First-principles data

According to RPBE, one Mo adatom at the triangular-microfaceted B step of the Pt(111) surface (remark: the same calculation in r2SCAN+rVV10 missed its lab check on barriers; the adatom is metastable, as it's lower once it enters or rearranges the surface; the program warned about an electronic state) has a barrier for descending the step by exchange, from its upper edge of 0.244 eV and a Ehrlich-Schwoebel barrier by exchange (descent saddle less terrace saddle) of -0.027 eV.